{"compound": "tetragonal lithium silver aluminum telluride (LiAgAl2Te4)", "space_group": "No. 82", "method": "DFT (r2SCAN)", "lowest zone-center optical phonon frequency (negative if imaginary) [cm^-1]": 41.16, "average high-frequency dielectric constant": 6.508, "long-wavelength refractive index n_∞ averaged over polarisation directions": 2.551, "birefringence (n_e − n_o)": 0.002}
{"compound": "rhombohedral magnesium mercury iodide (Mg2HgI4)", "space_group": "No. 166", "method": "vdW-DF2", "lowest zone-center optical phonon frequency (negative if imaginary) [cm^-1]": 13.23}
{"compound": "Ti4Co3Cu", "space_group": "Pmmm", "method": "PET-OMat-S (machine-learned potential)", "lowest zone-center optical phonon frequency (negative if imaginary) [cm^-1]": -27.29}
{"compound": "tetragonal ordered Ga0.2Al0.8P", "space_group": "No. 119", "method": "DFT (PBEsol)", "lowest zone-center optical phonon frequency (negative if imaginary) [cm^-1]": 86.38, "average high-frequency dielectric constant": 8.735, "Tr(κ_L)/3 at room temperature [W/m·K]": 39.31, "lattice thermal conductivity perpendicular to the c axis at room temperature [W/m·K]": 46.46, "mean phonon thermal conductivity κ_ph at room temperature, excluding phonon-isotope scattering [W/m·K]": 39.82, "long-wavelength refractive index n_∞ averaged over polarisation directions": 2.955}
{"compound": "monoclinic hafnium zirconium titanium sulfide (HfZrTiS6)", "space_group": "No. 8", "system": "-2.4% uniaxial strain along [010]", "method": "r2SCAN+D3(BJ)", "lowest zone-center optical phonon frequency (negative if imaginary) [cm^-1]": 32.27}
{"compound": "monoclinic SrO4 (strontium superoxide)", "space_group": "No. 15", "method": "DFT (r2SCAN)", "lowest zone-center optical phonon frequency (negative if imaginary) [cm^-1]": 63.82}
{"compound": "monoclinic ZnCa2C3N6", "space_group": "No. 12", "system": "at 16 GPa", "method": "DFT (r2SCAN)", "lowest zone-center optical phonon frequency (negative if imaginary) [cm^-1]": 30.07}
{"compound": "triclinic Zr2TiSe3S3", "space_group": "No. 1", "method": "rVV10", "lowest zone-center optical phonon frequency (negative if imaginary) [cm^-1]": 59.69}
{"compound": "In3Ga2Al2As7", "space_group": "R3m", "method": "PET-OMat-S+D3(BJ) (machine-learned potential)", "lowest zone-center optical phonon frequency (negative if imaginary) [cm^-1]": 26.22, "Tr(κ_L)/3 at room temperature [W/m·K]": 12.36, "lattice thermal conductivity perpendicular to the c axis at room temperature [W/m·K]": 14.19, "lattice thermal conductivity κ_L along c at room temperature [W/m·K]": 8.709, "mean phonon thermal conductivity κ_ph at room temperature, excluding phonon-isotope scattering [W/m·K]": 12.40}
{"compound": "tetragonal intermetallic Ni8Sn", "space_group": "No. 139", "system": "-3% biaxial strain in the (001) plane", "method": "DFT (PBEsol)", "lowest zone-center optical phonon frequency (negative if imaginary) [cm^-1]": 135.0}
{"compound": "rhombohedral intermetallic BaCuZnIn", "space_group": "No. 160", "method": "DFT (r2SCAN)", "lowest zone-center optical phonon frequency (negative if imaginary) [cm^-1]": 50.07}
{"compound": "1T-vanadium disulfide", "system": "+3.38% shear strain between [11-20] and [0001]", "method": "rVV10", "lowest zone-center optical phonon frequency (negative if imaginary) [cm^-1]": 172.9}
{"compound": "tetragonal intermetallic Sc3PtIn2", "space_group": "No. 123", "method": "DFT (PBEsol)", "lowest zone-center optical phonon frequency (negative if imaginary) [cm^-1]": 59.42}
{"compound": "tetragonal intermetallic FePd2Cu", "space_group": "No. 123", "method": "PET-OMat-S (machine-learned potential)", "lowest zone-center optical phonon frequency (negative if imaginary) [cm^-1]": 102.8}
{"compound": "hexagonal Mn3Ge", "space_group": "P63/mmc", "method": "DFT (r2SCAN)", "lowest zone-center optical phonon frequency (negative if imaginary) [cm^-1]": 115.3}
{"compound": "CsRbK2I4", "space_group": "P2/m", "method": "r2SCAN+D3(BJ)-ATM", "lowest zone-center optical phonon frequency (negative if imaginary) [cm^-1]": 24.73, "average high-frequency dielectric constant": 2.727, "long-wavelength refractive index n_∞ averaged over polarisation directions": 1.651}